Within HSE06, the (100) surface of MgLaPdSi2 [I-4m2] (8.3 Å film) is found to have a workfunction of 3.67 eV.
Ti3Zn2Ga (100) [No. 65] (4.0 Å thin film) was studied in r2SCAN, where its workfunction equals 3.90 eV.
Ir6Al2B (111) [No. 225] (13.6 Å thin film) was studied in rMS-RPBEl, where its workfunction equals 5.31 eV.
BaSr3Pd (100) [No. 107] (6.0 Å thin film) was studied in BLYP, where its workfunction equals 0.93 eV.